interstitial H near the a-HfO2/a-SiO2 interface, depth of 0.7 Å in amorphous SiO2 from interface 2, 1 O neighbor(s) in charge state +1, 1 Hf neighbor(s) in charge state -1 | HSE (remark: one site in one model; a metastable level; the H stays a proton, with its electrons on the stack's own atoms; its depth differs with its charge; this method missed its lab check; includes rebonding) | Franck–Condon (vertical) transition level from charge 0 to +1, above Ev of a-HfO2 3.18 eV | Franck-Condon relaxation energy in charge state +1 after the vertical transition from 0 2.07 eV | total mass-weighted displacement, +1/0 14.3 amu^½ Å